DFT results

Ga3AlO6 (P-1), neutral O vacancy, site 2i at 0.13 0.99 0.25, O-rich
functional: DFT (r2SCAN)
ΔEf without atomic relaxation: 5.12 eV
change in net magnetic moment: 0.0 Bohr magnetons

YMgGa (#189), neutral Y vacancy defect, Y-rich
functional: DFT (r2SCAN)
ΔEf without atomic relaxation: 3.38 eV

B-phase vanadium dioxide, neutral O vacancy defect, site 4i at 0.13 0 0.51, O-rich
functional: r2SCAN+U
ΔEf without atomic relaxation: 4.67 eV
change in net magnetic moment: 2 Bohr magnetons

AlZr3N2 (#194), neutral N vacancy defect, N-rich
functional: DFT (r2SCAN)
ΔEf without atomic relaxation: 4.21 eV
change in net magnetic moment: 0.0 Bohr magnetons

Sr3Au8Ge3 (Pnnm), neutral Au vacancy, site 4g at 0.19 0.5 0, Au-rich
functional: DFT (r2SCAN)
ΔEf without atomic relaxation: 0.81 eV

Ge3Si (P-4m2), neutral Ge vacancy, site 1a at 0 0 0, Ge-rich
functional: DFT (r2SCAN)
ΔEf without atomic relaxation: 3.47 eV
change in net magnetic moment: 0.0 Bohr magnetons

W3Mo (#71), neutral Mo vacancy defect, Mo-rich
functional: DFT (r2SCAN)
ΔEf without atomic relaxation: 3.68 eV
change in net magnetic moment: 0.0 Bohr magnetons

Ag2AlBS4 (#82), neutral Al vacancy defect, Al-rich
functional: DFT (r2SCAN)
ΔEf without atomic relaxation: 5.88 eV
change in net magnetic moment: 1 Bohr magnetons

β-lithium orthotantalate, neutral Ta vacancy defect, Ta-rich
functional: DFT (r2SCAN)
ΔEf without atomic relaxation: 18.66 eV
change in net magnetic moment: 1 Bohr magnetons

Ge7Si25 (P1), neutral Ge vacancy, site 1a at 0 0 0, Ge-rich
functional: DFT (r2SCAN)
remark: ends as Si on Ge's site beside a vacancy of Si
ΔEf without atomic relaxation: 4.46 eV
change in net magnetic moment: 0.0 Bohr magnetons

Sc2Cr4Si5 (#72), neutral Si vacancy defect, site 8j at 0.08 0.56 0, Si-rich
functional: DFT (r2SCAN)
ΔEf without atomic relaxation: 2.18 eV
change in net magnetic moment: 0.6 Bohr magnetons

Mg2CrRh5B2 (#127), neutral Cr vacancy defect, Cr-rich
functional: DFT (r2SCAN)
ΔEf without atomic relaxation: 2.01 eV
change in net magnetic moment: 3.1 Bohr magnetons

CsCl-type ScRh, neutral Rh vacancy defect, Rh-rich
functional: DFT (r2SCAN)
ΔEf without atomic relaxation: 2.61 eV
change in net magnetic moment: 0.0 Bohr magnetons

CuAl2-type dichromium boride, neutral B vacancy defect, B-rich
functional: DFT (r2SCAN)
ΔEf without atomic relaxation: 2.80 eV
change in net magnetic moment: 0.0 Bohr magnetons

InMo3Se3 (#176), neutral In vacancy defect, In-rich
functional: r2SCAN+rVV10
ΔEf without atomic relaxation: 0.10 eV
change in net magnetic moment: 0.0 Bohr magnetons

Ba21Al40 (#157), neutral Ba vacancy defect, site 3c at 0.33 0 0.32, Ba-rich
functional: DFT (r2SCAN)
ΔEf without atomic relaxation: 2.08 eV

Mg2PN3 (#36), neutral Mg vacancy defect, Mg-rich
functional: DFT (r2SCAN)
ΔEf without atomic relaxation: 6.93 eV

Tc2MnBe16 (#160), neutral Be vacancy defect, site 3a at 0 0 0.78, Be-rich
functional: DFT (r2SCAN)
ΔEf without atomic relaxation: 1.73 eV
change in net magnetic moment: 0.4 Bohr magnetons

Au3F8 (#14), neutral F vacancy defect, site 4e at 0.18 0.6 0.36, F-rich
functional: r2SCAN+rVV10
ΔEf without atomic relaxation: 3.54 eV
change in net magnetic moment: -1 Bohr magnetons

La2AuP2O (#12), neutral O vacancy defect, O-rich
functional: DFT (r2SCAN)
ΔEf without atomic relaxation: 6.57 eV

La2NiBi (Pnma), neutral Ni vacancy, Ni-rich
functional: r2SCAN+rVV10
ΔEf without atomic relaxation: 1.06 eV
change in net magnetic moment: 0.1 Bohr magnetons

CuAlSeS (#24), neutral Cu vacancy defect, Cu-rich
functional: DFT (r2SCAN)
ΔEf without atomic relaxation: 0.62 eV

InGaAs2 (#122), neutral Ga vacancy defect, Ga-rich
functional: r2SCAN+rVV10
ΔEf without atomic relaxation: 4.09 eV

La2RuRh3Si4 (#115), neutral Ru vacancy defect, Ru-rich
functional: DFT (r2SCAN)
ΔEf without atomic relaxation: 2.62 eV
change in net magnetic moment: 0.0 Bohr magnetons